compound & space group & case & method & remark & N(E) within ~0.4 eV of E$_F$ [states/eV per atom] \\
\hline
TiNbRu2 & P4/mmm & neutral Ru vacancy, 32-atom cell & PBEsol & - & 0.688 \\
trigonal PbCdSnTe$_3$ (lead cadmium tin telluride) & P3m1 & - & PBEsol & - & 0.216 \\
trigonal NbMoSSe$_3$ & P3m1 & Ta replacing Nb (next to 3 S and 3 Se), doped with 16.7% tantalum & PBE+D3(BJ) & - & 0.372 \\
TaMoS2Se2 & P3m1 & neutral Se-on-Mo antisite, 24-atom cell & r²SCAN+rVV10 & - & 0.474 \\
In3GaSe5S & P1 & - & LDA & doubtful & 0.035 \\
monoclinic Y$_2$Al$_3$SnSi (yttrium aluminum tin silicide) & Cm & As replacing Sn, sublattice concentration 1/4 & PBE & - & 0.282 \\
hexagonal NbMoS$_4$ (niobium molybdenum sulfide) & P-6m2 & at a (0001) biaxial strain of +3% & r²SCAN+D3(BJ)+SOC & doubtful & 0.364 \\
ε-TaN & P-62m & O replacing N, sublattice concentration 1/18 & PBE & - & 0.142 \\